{"compound": "monoclinic K2H2Se", "space_group": "C2/c, #15", "method": "HSE06", "average nearest-neighbor distance at the 10-coordinate Se site [Å]": 3.364}